DFT results

AlAsO4 (Cmmm, No. 65), temperature: 300 / hybrid DFT (HSE06) / κph at 300 K along the most thermally conductive direction, from the BTE at the HSE06 level 70.18 W m-1 K-1 / isotropic average of κl at 300 K in the absence of isotopic disorder (HSE06 Boltzmann transport calculation) 50.34 W m-1 K-1 / fractional four-phonon scattering rate Γ4/Γ_tot of heat-carrying phonons at 300 K from the HSE06 Boltzmann transport equation (BTE) 4.0 % / phonon mean-free-path at a normalised accumulated thermal conductivity of 0.5 at 300 K (Peierls–Boltzmann equation, HSE06) 76.0 nm / lattice contribution to the a-axis thermal conductivity at 300 K (HSE06 + BTE) 54.32 W m-1 K-1 / lattice thermal conductivity κb at 300 K from HSE06 BTE calculations 26.22 W m-1 K-1
CuAl3SiAs4Te (P1, No. 1) / DFT (r2SCAN) / bulk modulus K 73 GPa
Cs2AgNbTe4 (Fddd, No. 70) / r²SCAN+rVV10 / crystal density 5.05 g cm⁻³ / decomposition energy (negative if stable) -17 meV per atom / cohesion energy 3.51 eV atom⁻¹
GeTe2 (P-3m1, No. 164) / r²SCAN+D4 / average volume per atom 27.2 Å3/atom
Li2Ag4Te3 (P-3m1, No. 164) / r²SCAN+D4 / crystal density 6.37 g cm⁻³ / decomposition energy (negative if stable) 35 meV per atom
Sr3NiO4 (I4/mmm, No. 139) / r²SCAN+rVV10 / crystal density 5.49 g cm⁻³ / decomposition energy (negative if stable) 138 meV per atom / cohesion energy 5.23 eV atom⁻¹
Nb2WTe3S6 (Pmc21, No. 26) / DFT (r2SCAN) / ratio of the two largest principal plasma energies (smaller/larger) 0.86 / planar-surface αs 55 % / T_vis (daylight, 10 nm thick film) 54 % / −ε′/ε″ (633 nm) 0.00 / reflectance at 633 nm 40 % / polarised reflectance contrast ΔR at 633 nm 33 points
PbRe2O8 (P-3m1, No. 164) / hybrid DFT (HSE06) / calculated smallest direct band-gap energy Eg,dir 5.13 eV